| compound | space group | system | method | remark | result |
|---|---|---|---|---|---|
| V_O plus 2 N replacing 2 neighboring O, near the a-HfO2/a-InGaZn4O7 heterointerface | - | at a depth of 0.2 Å in amorphous HfO2 from interface 1 | r²SCAN | one site in one model; a metastable level in HSE06; the glass itself may hold the carrier; the defect moves or rebonds away from this site; the same calculation in HSE06 missed its lab check | transition level above valence band of amorphous InGaZn4O7 (+2/+1) 1.22 eV |
| freestanding (100)-oriented cubic fluorite CeO2 (Fm-3m) film 2 cation layers thick | - | without adsorbed species | HSE06 on r2SCAN+rVV10 geometries | this method missed its lab check; it may have no barrier to the lower form; only metastable; the k-mesh can miss a band edge | ionisation energy (from the bulk band edge, face with the higher vacuum level) 7.27 eV; ionisation energy (from the bulk band edge, face with the lower vacuum level) 7.22 eV |
| AlN | #186 | wurtzite | RPBE | - | lattice constant a 3.146 Å; lattice constant c 5.045 Å |
| surface dissociation step CH2CHCC* + * → CHCHCC* + H* on Al/Co-terminated CoAl(110) | - | - | r2SCAN+rVV10//rev-vdW-DF2 | not checked against measurements; the slab's lower magnetic state isn't used | reaction energy (each species adsorbed separately) -0.43 eV |
| NbOI2 monolayer (NbOI2 structure type) | - | at +2% strain along the metal-oxygen chain axis with the other axis held, relaxed from a polar start | r2SCAN+rVV10 | this method missed its lab check | polar displacement of the metals along the metal-oxygen chain axis 0.183 Å |
| cubic diamond (C) | - | O at an interstitial site (O_i), charge 0, C2 symmetry, local vibrational mode: the highest of 2 found about its light atoms, an asymmetric C-O-C stretch | r²SCAN | - | harmonic wavenumber 1941 cm-1; harmonic wavenumber (¹⁸O in place of ¹⁶O at the defect's O) 1875 cm-1 |
| interstitial hydrogen in amorphous gallium zinc oxide (Ga:Zn = 1:1) | - | realization no. 3 of the 162-atom cell | DD-PBE0 + transition-state theory with r2SCAN prefactors | a learned potential made the glass; the activation energy is too high, to judge by measurements; the highest saddle's energy is only estimated | log10 of the defect's diffusivity in cm²/s (charge +1, at 100 °C) -18.7; log10 of the defect's diffusivity in cm²/s (charge +1, at 200 °C) -14.8; log10 of the defect's diffusivity in cm²/s (charge +1, at 300 °C) -12.3; log10 of the defect's diffusivity in cm²/s (charge +1, at 400 °C) -10.5 |
| gas-phase DEA channel Ir(CO)(NO) + e⁻ → Ir(NO)⁻ + CO | - | - | B2GP-PLYP-D3(BJ)//ωB97X-D3(BJ) | not checked against measurements | thermochemical threshold energy at 0 K 1.28 eV |
| amorphous In-Ga-Zn oxide (In:Ga:Zn = 1:1:4) | - | Zn atom (bonded to 4 O; 3.89 Å from the defect) (the higher in coupling of 2 such) at an O vacancy holding one H (charge -1; as H on metal; the missing O was bonded to 1 In and 3 Zn; nearest metals Ga at 1.5 Å, In at 1.8 Å, Zn at 2.5 Å, Zn at 2.6 Å and Zn at 3.3 Å) | r²SCAN | such values missed their lab check; a learned potential made the glass; metals trap two of the electrons, and in HSE06 such forms are almost never as stable as charge +1 | quadrupole coupling C_Q of ⁶⁷Zn -21.5 MHz; field-gradient asymmetry η 0.66 |
| otherwise hydrogen-covered silicon (111) surface | - | reaction SnCl4(g) → SnCl3* + Cl* (dissociative adsorption) at two neighbouring top atoms (bare Si and bare Si), periodic surface cell, 1.15 nm² | RPBE//r2SCAN+rVV10 | not checked against measurements | reaction energy (from the separated reactants to the product) -2.37 eV |
| GaN | - | Ru dopant on a Ga site (Ru_Ga), spin-polarized, total moment 3 μB at charge state 0 and 4 μB at charge state -1, not the lowest-energy structure but a metastable one at charge state 0 | r²SCAN | a lower electronic state was found; the spin is unsure; this method missed its lab check | transition level above valence band (0/-1) 2.10 eV; transition level below conduction band (0/-1) 0.27 eV |
| adsorbate-free Mo (110) facet | - | C atom (bonded to H, 2 C and Ru, and to Mo of the surface; one of 2 alike) of intact adsorbed RuCp2, at a coverage of 0.89/nm² | PBEsol ΔSCF on r2SCAN+rVV10 geometries | not checked against measurements; partly dissociated, with a bond stretched by over 18% | core-level C 1s binding-energy shift (relative to C bonded to H, 2 C and Ru in gaseous RuCp2, after adding the adsorbate-free surface's work function) -1.02 eV |
| conversion of Al(CH3CH(CH2)CH3)* + H* to Al* + CH3CH(CH3)CH3* over NiAl(110) (Al/Ni-terminated) | - | - | harmonic transition-state theory on rev-vdW-DF2 | this method missed its lab check on barriers | log10 of the forward rate constant in s⁻¹ (200 °C, per site at unit coverages) -5.0; log10 of the forward rate constant in s⁻¹ (300 °C, per site at unit coverages) -1.9; log10 of the forward rate constant in s⁻¹ (400 °C, per site at unit coverages) 0.4; log10 of the backward rate constant in s⁻¹ (300 °C, per site at unit coverages) 2.8 |
| reaction Rh(acac)(cod)* → Rh(cod)* + acac* on Rh(111) precovered with 5.1 H per nm² | - | 1.57 nm² cell, acac: acetylacetonate, cod: 1,5-cyclooctadiene | harmonic transition-state theory on RPBE//rev-vdW-DF2 | DFT didn't follow the whole path; an earlier saddle may be higher; may be too fast, as any rise to the separated fragments isn't counted | log10 of the reaction probability per collision from the gas (300 °C, if the layer doesn't block it) -14.2 |
| extra Mg atom in organosilicate glass (SiCOH) with one methyl group to three Si | - | charge state +2, EF at midgap, averaged over the lowest-energy site of each cell | r²SCAN | not checked against measurements; the glass is a bond-switching model | solution energy (against bulk Mg) 0.48 eV; solution energy (against a free Mg atom) -1.23 eV |
| near-interfacial V_O in an amorphous HfO2/InGa3Zn2O8 bilayer, both layers amorphous | - | site with 1 Ga, 1 Hf and 1 Zn neighbors in amorphous InGa3Zn2O8, 0.7 Å away from interface 1 | r²SCAN | one site in one model; a metastable level in HSE06; the glass itself may hold the carrier; includes a wider rearrangement of the stack; not converged with the cell's size; the same calculation in HSE06 missed its lab check | transition level above valence band of amorphous InGa3Zn2O8 (+1/0) 1.46 eV |